Computed values

LAK on r2SCAN geometries gives a Zn atom (bonded to 4 O; 3.27 Å from the defect) at interstitial H (charge -1; as H on metal; nearest metals Zn at 1.7 Å, Zn at 1.8 Å, Zn at 2.6 Å, Zn at 3.3 Å and Zn at 3.3 Å) in amorphous Ga-Zn-O with Ga:Zn = 1:5 (remark: such values missed their lab check; a learned potential made the glass; usually not the lowest form at this charge; the sign means little, as η is near 1) a quadrupole coupling C_Q of ⁶⁷Zn of -25.9 MHz.
r2SCAN+rVV10 with PBEsol's Born charges and ε∞ gives rutile TiO2 codoped with 1 In_Ti and 1 Cl_O per 8 f.u. (minimum-energy arrangement among those tried, cell and ions relaxed to zero stress, Cm, a ≤ b along the undistorted rutile axes, single-domain state, fixed cell, 0 K) (remark: this method missed its lab check; the cell is polar, so this may be a frozen ferroelectric's response; undoped rutile TiO2 comes out much too soft) a permittivity between fields of ±1 MV/cm (along a) of 97.7, a polarization induced by 1 MV/cm (along a, in the stiffer sense) of 7.95 μC/cm², an energy density stored at 1 MV/cm (along a, in the stiffer sense) of 3.22 J/cm³, a polarization induced by 1 MV/cm (along a, in the softer sense) of 9.18 μC/cm² and an energy density stored at 1 MV/cm (along a, in the softer sense) of 3.11 J/cm³.
binary-encounter-Bethe (BEB) theory on Hartree-Fock orbitals with an ωB97M-V threshold predicts that gaseous Rh(EtCp) (name: (ethylcyclopentadienyl)rhodium) (remark: not checked against measurements; Hartree-Fock's electronic state may differ from DFT's) has an electron-impact ionization rate coefficient (Maxwellian electrons, kT = 2 eV) of 1.5e-15 m³/s, an electron-impact ionization rate coefficient (Maxwellian electrons, kT = 3 eV) of 8.1e-15 m³/s, an electron-impact ionization rate coefficient (Maxwellian electrons, kT = 5 eV) of 3.9e-14 m³/s and an electron-impact ionization rate coefficient (Maxwellian electrons, kT = 10 eV) of 1.7e-13 m³/s.
r2SCAN-D4/SMD//B3LYP-D4 gives the aqueous cleavage of the Sn-O bond of Sn(OH)3-OSi(OH)3 (a cluster model of a silicate of Sn) by H3PO4 (3 further explicit waters, etchant at 1 mol/L, a path on which the metal first binds the new group) (remark: this method missed its lab check; the change with temperature is unreliable; the vibrations don't confirm a saddle; the metal has fewer neighbors than in many solids, so may react far more easily than its film; the metal may hold too few waters; ωB97M-V's barriers on metals are below measured ones; forms with a further bridge, which can be much lower, were left out) a log10 of the Eyring rate per bond in s⁻¹ (80 °C, 1 mol/L of etchant) of 5.0 and a log10 of the Eyring rate per bond in s⁻¹ (160 °C, 1 mol/L of etchant) of 6.6.
rev-vdW-DF2 gives the reaction 3 Rh(Me-amd)(CO)2(g) + 4 SiH3N(CH3)2(g) → Rh3Si4(s) + 3 CH3NCCH2(g) + 4 CH3NCH2(g) + 3 HCN(g) + 6 CO(g) + 25/2 H2(g) (Me-amd: N,N'-dimethylacetamidinate) (remark: this method missed its lab check, putting depositions too far uphill) an electronic reaction energy of 14.28 eV, a reaction free energy with each gas at 1 bar (200 °C) of -2.02 eV, a reaction free energy with each gas at 1 bar (300 °C) of -4.86 eV and a reaction free energy with each gas at 1 bar (400 °C) of -7.72 eV.
r2SCAN+rVV10//rev-vdW-DF2 predicts that the conversion of H2O* + I* into HI* + OH* on the Si-terminated PtSi(011) slab (bulk cell with b < a < c) (remark: the same calculation in rev-vdW-DF2 missed its lab check) has an activation barrier from the separately adsorbed reactants of 0.54 eV.
scalar-relativistic r2SCAN gives an isolated pair of neutral Ga and Kr atoms (lowest electronic state found, positive if the Kr end is positive) a dipole moment (2 Å apart) of 4.03 D, a dipole moment (2.2 Å apart) of 3.28 D, a dipole moment (2.4 Å apart) of 2.56 D, a dipole moment (2.6 Å apart) of 1.94 D, a dipole moment (2.8 Å apart) of 1.43 D and a dipole moment (3 Å apart) of 1.03 D.
transition-state theory on rev-vdW-DF2//r2SCAN+rVV10 gives the reaction O-H* + Hf(NMe2)4 → O-Hf(NMe2)3* + HNMe2 (with further changes of bonds; Hf(NMe2)4 = tetrakis(dimethylamido)hafnium) on a-WO3 with 4.1 OH/nm² (W native oxide model) (lateral cell area 1.46 nm², under 10 Pa of gas) (remark: this method missed its lab check on sticking probabilities; an upper limit; from a constrained structure, not a true saddle; includes a surface proton's move; one patch of a glass that a learned potential made; other bonds change too; with estimated vibrations) a log10 of the net rate per site in s⁻¹, ignoring competing reactions (150 °C) of 3.6, a log10 of the net rate per site in s⁻¹, ignoring competing reactions (250 °C) of 2.2, a log10 of the net rate per site in s⁻¹, ignoring competing reactions (350 °C) of 0.9 and a log10 of the net rate per site in s⁻¹, ignoring competing reactions (450 °C) of 0.1.
r2SCAN molecular dynamics gives one impact of a neutral 25 eV Ar atom on rearranged form of amorphous SiO2 with F (incident along the normal, on a line that passes 0.81 Å from F at the top and 1.47 Å from Si 1.3 Å below the top, slab at 0 K, depths below the host's highest atom, negative above it) (remark: the total energy wasn't well conserved; one trajectory, not a mean; a learned potential made the glass) a gain in potential energy (at 37.2 fs) of 4.91 eV, a gain in potential energy (at 47.2 fs) of 6.01 eV, a gain in potential energy (at 98.4 fs) of 14.16 eV, a gain in potential energy (at 235.2 fs) of 10.55 eV, a gain in potential energy (at 352 fs) of 10.63 eV and a gain in potential energy (at 522.2 fs) of 8.18 eV.
r2SCAN with semicore states gives a Ga atom (bonded to 4 O at 1.81 to 1.91 Å) (the lower in coupling of 2 such) in reduced-density amorphous InGaZnO4 (ρ = 4.75 g cm⁻³) (quenched structure 1, no defects) (remark: such values missed their lab check; a learned potential made the glass) a quadrupole coupling C_Q of ⁷¹Ga of -23.0 MHz.
ωB97X-D3(BJ) predicts that gaseous IrH(PF3)3⁺ (doublet, cation of: hydridotris(trifluorophosphine)iridium) has a Hirshfeld charge on the Ir atom of 0.10 e, a Hirshfeld charge on the H atom of -0.03 e, a least positive Hirshfeld charge on one trifluorophosphine ligand of 0.27 e, a most positive Hirshfeld charge on one trifluorophosphine ligand of 0.33 e, a Hirshfeld spin population on the Ir atom of 0.96 and a Hirshfeld spin population on the H atom of 0.00.
binary-encounter-Bethe (BEB) theory on Hartree-Fock orbitals with an ωB97M-V threshold predicts that gaseous SnMe3(SiMe3) (name: trimethyl(trimethylsilyl)tin) (remark: not checked against measurements) has a peak total electron-impact ionization cross section of 25.1 Å² and an electron energy at the peak of the ionization cross section of 68 eV.
r2SCAN ΔSCF on r2SCAN+rVV10 geometries gives a surface O atom (bonded to 2 Hf, and to Ga of the adsorbate; level with the adsorbate-free surface's top heavy atom) beside intact adsorbed GaEt3 on bare, unpassivated (-111) surface of the monoclinic polymorph of HfO2 (adsorbed at a surface density of 0.76 × 10¹⁴ per cm²) (remark: its lab check passed, but had no case like this) a core-level O 1s binding energy (from the vacuum level of the adsorbate-free surface, calibrated to one measured line) of 534.88 eV, a core-level O 1s binding-energy shift (relative to the substrate's own line) of -0.60 eV, an initial-state part of the O 1s shift (relative to the substrate's own line) of -0.75 eV and a final-state (screening) part of the O 1s shift (relative to the substrate's own line) of 0.15 eV.
DD-r2SCAN predicts that a Pd-for-In substitution in cubic indium(III) oxide (ground-state configuration in each charge state) (remark: not checked against measurements) has a relaxation volume (charge +1, Fermi level at the valence band top) of -6.4 Å³, a relaxation volume (charge +1, Fermi level at the conduction band bottom) of -0.7 Å³, a slope of the formation energy with tensile biaxial strain in the (001) plane (charge +1, Fermi level at the valence band top) of 74 meV/%, a slope of the formation energy with tensile strain under uniaxial stress along [110] (charge +1, Fermi level at the valence band top, minimum over orientations) of 18 meV/% and a slope of the formation energy with tensile strain under uniaxial stress along [110] (charge +1, Fermi level at the valence band top, maximum over orientations) of 33 meV/%.
HSE predicts that B migration by the interstitial mechanism in zinc-blende InP in F-43m (path: the lowest for long-range travel, charge +1) (remark: a rival form or path lies close; the same calculation in r2SCAN missed its lab check) has a lowest principal value of the saddle's elastic dipole less the ground state's orientation average (positive if it expands the crystal) of -6.9 eV, a middle principal value of the saddle's elastic dipole less the ground state's orientation average (positive if it expands the crystal) of -4.2 eV and a highest principal value of the saddle's elastic dipole less the ground state's orientation average (positive if it expands the crystal) of -2.2 eV.
optB88-vdW//rev-vdW-DF2 predicts that surface-bound Ta[N(CH3)2]5 on TaSi2(10-12) with silicon termination (remark: the same calculation in rev-vdW-DF2 missed its lab check) has an adsorption energy (negative if bound) of -1.19 eV and a formation energy (against Ta(s), CH4(g), NH3(g) and H2(g)) of 6.84 eV.
PBE0-D3(BJ)/SMD//B3LYP-D4 with no outer waters and a literature proton hydration energy predicts that the aqueous half-reaction [NiCl3(H2O)3] + e⁻ ⇌ [NiCl3(H2O)3]⁻ (remark: the same calculation in ωB97M-V/SMD missed its lab check; the method's mean absolute error on like measurements is 0.38 V; spin-contaminated) has a standard reduction potential vs SHE of 1.94 V.
LC-ωPBE-D3(BJ)/SMD//B3LYP-D4 predicts that the aq. reaction producing HCl + SiH(SiH3)2(OSiH3) from HOCl + SiH(SiH3)3 (1 M in pure H2O, no dissociation, no explicit solvent waters) (remark: checked against only a few measurements) has a Gibbs energy of reaction at 25 °C of -386.4 kJ/mol.
PBE0-D3(BJ) predicts that the gas-phase reaction ZnH(OiPr) → ZnH(OH) + propene (remark: not checked against measurements) has a reaction enthalpy at 298 K of 63.7 kJ/mol and a reaction entropy at 298 K and 1 bar of 167 J/(mol K).
rev-vdW-DF2 on r2SCAN+rVV10 geometries predicts that one H2 molecule in amorphous phase of ZrO2 (site of lowest insertion energy in one supercell, nearest atom of the unperturbed glass 2.37 Å from its center, tightest contact H–O 2.31 Å) (remark: not checked against measurements; a learned potential made the glass; for the intact gas, which may also react with the glass) has a solution energy (from the free gas, negative if bound) of 0.13 eV.
r2SCAN+rVV10 + spin-orbit coupling predicts that an adatom of S on free-standing monolayer TiS3 (remark: such values missed their lab check) has a transition level above valence band (+1/0) of 0.07 eV, a transition level below conduction band (+1/0) of 0.45 eV and a transition level relative to the vacuum level (+1/0) of -5.52 eV.
r²SCAN predicts that a N-for-O substitution in ordered Hf0.5Zr0.5O2 in Pc, no. 7 (-1 charge state, polar o-phase, Hf and Zr ordered on alternate (001) planes, O site with O–Hf = 2.12–2.24 Å (×2) and O–Zr = 2.15–2.26 Å (×2)) (remark: such values missed their lab check, which had only other elements) has an initial-state Zr 3d binding-energy shift from the perfect crystal (one atom 2.1 Å from the defect's centre) of -0.56 eV and an initial-state Zr 3d binding-energy shift from the perfect crystal (one atom 2.2 Å from the defect's centre) of -0.42 eV.
r²SCAN gives an O atom (bonded to 2 In and 1 Ga; to 3 In and 1 Ga without the defect; 3.34 Å from the defect) at an O vacancy (charge +2; the missing O was bonded to 2 In and 1 Ga; nearest metals Ga at 1.9 Å, In at 2.2 Å, In at 2.2 Å, In at 3.4 Å and In at 3.8 Å) in In-Ga-Zn oxide (amorphous, 3:1:1 metal atomic ratio) (remark: not checked against measurements; a learned potential made the glass; includes a lasting rearrangement of the glass; without the cell's charged background, about 0.2 eV higher per unit of positive charge; with the core hole its sign may differ) an initial-state O 1s binding-energy shift (relative to its element's mean in the defect-free film) of 0.34 eV and an initial-state O 1s binding-energy shift (relative to the same atom without the defect) of -0.22 eV.
r2SCAN-D4//ωB97X-D3(BJ) predicts that the gas-phase dissociation MoCl2 → MoCl + Cl (remark: not checked against measurements) has a bond dissociation energy at 0 K of 3.96 eV.
DD-RSH-CAM gives a P-for-O substitution in α-gallium(III) oxide (remark: a charge may not be stable; the host's gap may be too wide; this method missed its lab check) a transition level above valence band (+5/+4) of 3.29 eV, a transition level below conduction band (+5/+4) of 2.61 eV, a transition level above valence band (+4/+3) of 3.47 eV and a transition level below conduction band (+4/+3) of 2.44 eV.
optB88-vdW//rev-vdW-DF2 gives the decomposition of NH3* into NH2* and H* over Ir(111) with MeCp preadsorbed at 1.2 × 10¹⁴ cm⁻² (supercell area of 1.61 nm²) (remark: not checked against measurements) a reaction energy (each species adsorbed separately) of 0.35 eV.
PBE0-D3(BJ)/SMD//B3LYP-D4 with no outer waters and a literature proton hydration energy gives the loss of H⁺ from [Co(C2H5O7P2)(H2O)4]⁻ to give [Co(C2H4O7P2)(H2O)4]²⁻ in aqueous solution (ligand, in any protonation state: 1-hydroxyethane-1,1-diphosphonate) (remark: the same calculation in ωB97M-V/SMD missed its lab check; the method's mean absolute error on like measurements is 4.1 log units) a pKa at 25 °C of 11.8.
r²SCAN gives TaPd2 in Immm, no. 71 (r2SCAN-optimized geometry with lattice parameters a < b < c) a ballistic conductance per area (across the (111) plane) of 0.885 ×10¹⁵ S/m².
r²SCAN gives aluminum nitride (AlN) in P63mc, no. 186 (wurtzite, equibiaxial tensile strain in the (10-10) plane, out-of-plane stress relaxed) (remark: on a k-mesh that may miss the band edges) a calculated band gap (at 10% biaxial strain) of 3.01 eV, a calculated band gap (at 12% biaxial strain) of 2.64 eV, a calculated band gap (at 14% biaxial strain) of 2.29 eV, a calculated band gap (at 16% biaxial strain) of 1.99 eV, a calculated band gap (at 18% biaxial strain) of 1.74 eV and a calculated band gap (at 20% biaxial strain) of 1.65 eV.
r2SCAN on HSE06 geometries predicts that Ni on Ga's site in wurtzite GaN in P63mc (charge -1, spin 1, about C1 symmetry, nucleus: N with 3 Ga at 1.90 to 1.92 Å and 1 Ni at 2.01 Å, 2.01 Å from the atom with the most spin, the lower in isotropic coupling's size of 2 such) (remark: in a test radical the isotropic part was over 25% off the all-electron value) has an isotropic ¹⁴N hyperfine coupling a of 8.29 MHz and an axial ¹⁴N hyperfine coupling b (A∥ = a + 2b) of 1.98 MHz.
r2SCAN+rVV10//rev-vdW-DF2 gives C2H2(ads) → 2 CH(ads) on CoSi(100) with Co/Si termination (remark: not checked against measurements; the slab's lower magnetic state isn't used) a reaction energy (each species adsorbed separately) of -0.16 eV.
r²SCAN gives an In atom (neighbours O at 2.09, 2.13, 2.16, 2.17 and 2.29 Å; nearest metal Zn at 3.00 Å; 2.59 Å from the defect) at an O vacancy (charge +1; the missing O was bonded to 1 In and 3 Zn; nearest metals Zn at 1.8 Å, Zn at 2.0 Å, Zn at 2.4 Å, In at 2.6 Å and Zn at 3.1 Å) in amorphous In-Zn-O with In:Zn = 1:3 (remark: not checked against measurements; a learned potential made the glass; it may ionize in a larger cell; this method's Ga and In couplings were 30 to 70% too small in two measured radicals; the isotropic part lacks core polarization; this form is never the stable one in HSE06) an isotropic ¹¹⁵In hyperfine coupling of 101 MHz, a principal ¹¹⁵In hyperfine value (smallest in size) of 98.0 MHz, a principal ¹¹⁵In hyperfine value (middle in size) of 98.0 MHz and a principal ¹¹⁵In hyperfine value (largest in size) of 106 MHz.